Compound, Space group, experiment, Theory, Shear modulus [GPa], Young's modulus [GPa]
Y3InBi4, Pm-3m, -, r2SCAN meta-GGA, 25, 65
CAS2, P-3c1, "CaAl2Si2O8 (Ca-feldspar, P-1): shear modulus = 38 GPa, Young's modulus = 99 GPa", r2SCAN meta-GGA, 50, 129
InGaO3, R-3, -, r2SCAN meta-GGA, 81, 214
ScAlCO, P-3m1, -, r2SCAN+rVV10, 76, 199
Zr2P4O13S, C2, -, r2SCAN+rVV10, 46, 114
La4Ir2Sn3Ge2, C2/m, -, r2SCAN meta-GGA, 29, 77
FeZr2(PO4)3, R-3c, -, r2SCAN+U, 40, 108
CoMnSe2, P-4m2, -, r2SCAN meta-GGA, 19, 52
RaNiO3, R-3m, -, r2SCAN meta-GGA, 63, 159
pyrite-type nickel diselenide, -, -, r2SCAN meta-GGA, 55, 133
La2Pd11Ga3Th4O10, Cmce, -, r2SCAN meta-GGA, 47, 128
RhAsS, P213, -, r2SCAN+rVV10, 104, 258
Zr2TiCu3, P63/mmc, -, r2SCAN meta-GGA, 54, 143
4H-gallium(III) nitride, -, "GaN (wurtzite, P63mc): shear modulus = 121 GPa (single crystal, indentation), Young's modulus = 287 GPa", r2SCAN meta-GGA, 114, 286
InAlSe3, Cm, -, r2SCAN+rVV10, 18, 45
La6Al14Sn18Ge2Sb19, P-3m1, -, r2SCAN meta-GGA, 29, 73